Computed values

Crystal; Space group; System; Method; Remark; Result
reaction 7 Al(CH3)3(g) + TiF4(g) → Al3Ti(s) + 4 AlF(g) + 21 CH3(g); -; -; r2SCAN+rVV10//rev-vdW-DF2; this method missed its lab check, putting depositions too far uphill; "reaction energy (electronic) 40.00 eV; Gibbs free energy of reaction at 200 °C and 1 bar partial pressure of each gas 27.22 eV; Gibbs free energy of reaction at 300 °C and 1 bar partial pressure of each gas 24.96 eV; Gibbs free energy of reaction at 400 °C and 1 bar partial pressure of each gas 22.72 eV"
Ru(0001)-(2×2) with 0.25 ML of O in hcp sites; -; "Mo atom (in ClMoO2; bonded to 2 O and Cl, and to O of the surface) of reacted MoO2Cl2 (split into ClMoO2 (on O and Ru) and Cl (on Ru)), adsorbed at a surface density of 0.99 × 10¹⁴ per cm²"; r2SCAN ΔSCF on r2SCAN+rVV10 geometries; "not checked against measurements; other products may be lower; less sure for a transition metal in a compound"; "chemical shift of the molybdenum 3d5/2 binding energy relative to Mo with 2 O and 2 Cl neighbours in MoO₂Cl₂ vapour, with the surface's pre-adsorption work function added -4.48 eV; initial-state Mo 3d5/2 binding-energy shift vs. Mo bound to 2 O and 2 Cl in MoO₂Cl₂(g), with the adsorbate-free surface's work function added -0.54 eV; final-state (screening) part of the Mo 3d5/2 shift (relative to Mo bonded to 2 O and 2 Cl in gaseous MoO2Cl2, after adding the adsorbate-free surface's work function) -3.94 eV"
a 5-layer stack of WSe2 in AbA CaC AbA BaB AcA stacking; -; sites lettered from the bottom, anions in capitals; LDA; "not checked against measurements; the LDA lacks long-range dispersion"; interlayer adhesion energy per interface 12.68 meV/Å^2
the reaction AlHCl2* → AlCl2* + H* on Al/Sc-terminated Al3Sc(111); -; -; RPBE//rev-vdW-DF2; -; "intrinsic activation energy of the surface step, from the adsorbed reactant 0.05 eV; apparent activation energy relative to the gas-phase reactant -0.98 eV"
HCl adsorbed on hydroxylated m-HfO₂(-111), 2.3 terminal + 2.3 bridging OH nm⁻²; -; undissociated, 0.76 molecules/nm²; r2SCAN+rVV10; at best metastable, as a reacted form is lower in r2SCAN+rVV10; "shortest bond from adsorbate Cl to surface Hf 3.02 Å; shortest H-bond distance r(H···O), adsorbate Cl-H donor 1.93 Å; maximum change in Cl–H bond length upon adsorption 0.040 Å"
gas-phase ion-pair formation e⁻ + InMe(NHMe) → In(NHMe)⁺ + CH3⁻ + e⁻; -; -; ωB97M-V//ωB97X-D3(BJ); not checked against measurements; thermochemical onset at 0 K 8.05 eV
Σ53 (6-41)[11-2] symmetric tilt grain boundary in diamond-cubic Si; -; -; r2SCAN; "from thin grains and few k-points, so it can be tenths of an eV off; may depend on the cell's size"; "highest occupied level relative to the bulk valence band maximum -0.05 eV; lowest empty level relative to the bulk CBM 0.15 eV"
C on the Si site at the coincidence interface between B20 CoSi(001) and N-terminated TiN(111); -; solute at the most compressed of the Si sites, 1.15 nm² of interface per solute, matching 6:15 surface unit cells, rotated 0°, TiN at 1.5% and -2.4% strain; r2SCAN; "not checked against measurements; an idealized interface, with no sites tried inside the TiN; may not be fully relaxed; the host has moments that may be an artifact; the interface was relaxed in a higher electronic state"; ΔE_seg from a substitutional site in bulk CoSi (negative = attractive) -1.66 eV
HF-induced splitting of SiF₃-OSi(OH)₃ (SiO₂ model cluster) at its Si–O bond under aqueous conditions; -; explicit solvation by 3 further H2O, 1 mol dm⁻³ etchant, by an associative mechanism; ωB97M-V/SMD//B3LYP-D4; this method missed its lab check; "electronic energy change from the isolated reactants to intermediate 3 (adduct) -74.6 kJ mol⁻¹; ΔE_elec of TS4 (Si–O cleavage) vs. separated reactants -52.5 kJ mol⁻¹; E_elec(PC) rel. to isolated reactants -67.2 kJ mol⁻¹"
Ga-Zn-O in the amorphous phase (Ga:Zn at. ratio 1:1); -; "Zn atom (neighbours O at 1.98, 1.99 and 2.02 Å; H at 1.93 Å; nearest metal Ga at 2.92 Å; 1.77 Å from the defect) at an O vacancy holding one H (charge 0; as H on metal; the missing O was bonded to 2 Ga and 1 Zn; nearest metals Zn at 1.8 Å, Ga at 1.9 Å, Ga at 2.1 Å, Zn at 3.4 Å and Ga at 3.5 Å)"; LAK on r2SCAN geometries; "not checked against measurements; a learned potential made the glass; the isotropic part lacks core polarization; this form is never the stable one in HSE06"; "isotropic part of the ⁶⁷Zn hyperfine interaction 55.4 MHz; smallest-magnitude ⁶⁷Zn A-tensor principal component 50.3 MHz; principal ⁶⁷Zn hyperfine coupling constant of intermediate magnitude 51.5 MHz; ⁶⁷Zn hyperfine principal value (largest in magnitude) 64.6 MHz"
Si2ON2; Cmc21; B on N's site, in the growth that favours it most, with chemical potentials relative to the elements of -0.45 eV for B and -2.3 eV for N; r2SCAN with HSE06 band edges; "an unsure finite-size correction; not checked against measurements"; "energy of formation for net charge +4 with the electron chemical potential at the VBM 1.55 eV; energy of formation for net charge +3 with the electron chemical potential at the VBM 1.84 eV"
neutral loss of NH₂ on electron ionization of gaseous Zr(NH₂)₃ (products: Zr(NH₂)₂⁺ + NH₂ + 2 e⁻); -; -; PBE0-D3(BJ)//ωB97X-D3(BJ); not checked against measurements; thermochemical onset at 0 K 10.37 eV